Crystal  Symmetry  Functional  Diffusion Monte Carlo correction to the cohesive energy [eV atom⁻¹]
AsPO₅  P2₁2₁2₁  diffusion Monte Carlo on cohesion (with LDA's fixed nodes, against r²SCAN)  0.04
ordered MgTe₀.₂S₀.₈  I4/mmm  diffusion Monte Carlo on cohesion (with LDA's fixed nodes, against r²SCAN)  -0.02
barium hydroxybromide (Ba(OH)Br)  Pnma  diffusion Monte Carlo on cohesion (with LDA's fixed nodes, against r²SCAN)  0.00
TeCl  C2/m  diffusion Monte Carlo on cohesion (with LDA's fixed nodes, against r²SCAN+rVV10)  -0.22
SiSeS  P2₁/c  diffusion Monte Carlo on cohesion (with LDA's fixed nodes, against r²SCAN+rVV10)  -0.11
γ-LiAlSiO₄  -  diffusion Monte Carlo on cohesion (with LDA's fixed nodes, against r²SCAN)  0.02
NH6PO4  I-42d  diffusion Monte Carlo on cohesion (with LDA's fixed nodes, against r²SCAN)  0.02
Mg7SiN6  Ibam  diffusion Monte Carlo on cohesion (with LDA's fixed nodes, against r²SCAN)  -0.05
cubic double perovskite Sr₂AlSbO₆  -  diffusion Monte Carlo on cohesion (with LDA's fixed nodes, against r²SCAN)  0.01
PN2H  P212121  diffusion Monte Carlo on cohesion (with LDA's fixed nodes, against r²SCAN)  0.02
Ca4ZrN4  P-1  diffusion Monte Carlo on cohesion (with LDA's fixed nodes, against r²SCAN)  -0.03
Sr(SH)I  P2₁/m  diffusion Monte Carlo on cohesion (with LDA's fixed nodes, against r²SCAN+rVV10)  -0.14